{"formula": "fourth transition state in the aqueous cleavage of the Zn-O bond of Zn(OH)(H2O)2-OZn(OH)(H2O)2 (a cluster model of an oxide of In, Ga, Zn or Sn, such as IGZO or ITO) by two HF", "case": "3 further explicit waters, etchant at 1 mol/L, its parts already together, a path on which the metal first binds the new group; at this point: Zn-O breaks", "xc": "B3LYP-D4/C-PCM", "Zn-O distance (bond to the leaving group) [Å]": 2.687, "magnitude of the imaginary frequency [cm-1]": 106}